First-principles data

B2 CoGa (Pm-3m, No. 221), double counting: fixed, kelvin: 600, wavelength: 633
functional: r²SCAN+DMFT at 600 K with a fixed double counting
paramagnetic gap from the DMFT optics calculation: 0.0 eV
633 nm optical reflectivity within DMFT: 47 %
DMFT absorption coefficient at 633 nm: 50.7 per μm
DMFT optical conductivity integrated up to 0.5 eV, normalized to the band-structure value: 84 %
DMFT solar absorptance of a flat metal surface: 49 %
daylight transmittance of a 10 nm film of the metal from dynamical mean-field theory: 39 %